We ran PBE on Cd3S5Zn2 (No. 160) (+2% [11-20] uniaxial strain) and found that its electron effective mass m* is 0.13 m_0.
We ran PBEsol on GeN4Si2 (No. 11) (+2% [010] uniaxial strain) and found that its electron effective mass m* is 0.42 m_0.